SevenNet-l3i5 (machine-learned potential) gives TiC₂O₆ (C2) a shear modulus (Hill average) of 37.16 GPa and a Young's modulus (Hill average) of 98.04 GPa.